DFT results

formula & symmetry & case & method & remark & result \\
\hline
orthorhombic Fe5Co6Si & #71 & - & r²SCAN & - & volume 11.3 Å³/atom \\
NaMn3O6 & C2/m & (010) surface, 16.9 Å film & r²SCAN & - & mean distance to the nearest neighbour 1.936 Å; distance between the film's outermost nuclei 15.51 Å; shortest distance between two atoms 1.824 Å \\
monoclinic Sr6N2OF3 & #12 & - & LDA & doubtful: it includes the strain energy of another functional's geometry & formation energy -2.42 eV/atom \\
tetragonal Pt2CuIn & #123 & - & r²SCAN & doubtful: two programs disagree under PBEsol & density 15.26 g/cm³ \\
triclinic TiSn3S5Se3 & #1 & neutral sulfur monovacancy (V_S) (site 5 of 5), 24-atom simulation cell & OFR2 & - & density of states within about 0.4 eV of the Fermi level 0.142 states/eV per atom \\
cubic ZrTiMoPd & #216 & - & SevenNet-0 (machine-learned potential) & - & bulk modulus 160 GPa \\
rhombohedral MnFeIrAl & #160 & - & optB86b-vdW & doubtful & density of states within about 0.4 eV of the Fermi level 0.684 states/eV per atom; largest spin moment on one atom 2.769 μB \\
monoclinic IrPt2Al4 & #12 & - & SG4 & - & volume 15.0 Å³/atom \\
Ta3NbMo2 & P4/mmm & (110) surface, 6.8 Å film & HSE06 & - & theoretical band gap 0.00 eV \\
L12 Ni3Ge & #221 & nickel-site rhenium (Re_Ni), 1/24 substitution & GAM & - & substitution energy 1.84 eV \\
SrMg6Zn4 & P-6m2 & - & HSE06 & - & theoretical band gap 0.00 eV \\
hexagonal Mg3Pd2Ag3 & #189 & magnesium-site cadmium (Cd_Mg), 1/9 substitution & HSE06 & - & density of states within about 0.4 eV of the Fermi level 0.278 states/eV per atom \\
monoclinic Pb4SnS3Se2 & #8 & selenium-site bismuth (Bi_Se) (next to 6 Pb), 1/6 substitution & PBEsol & - & substitution energy 2.17 eV \\
(100) monoclinic Au3Cu7 surface & #12 & d_slab = 6.6 Å & PBEsol & - & surface energy 1.61 J/m2 \\
tetragonal Mg2ScZrAu2Ag2 & #115 & zirconium-site sodium (Na_Zr), 1/4 substitution & AM05 & doubtful: it includes the strain energy of another functional's geometry & substitution energy 0.95 eV \\
LuAlB2O6 & R-3 & N substituting for O, 1 in 24 & HSE06 & - & theoretical widest gap near the Fermi level 3.691 eV; theoretical gap between filled and empty levels 3.451 eV; net spin moment of the cell 1 μB; largest spin moment on one atom 0.491 μB \\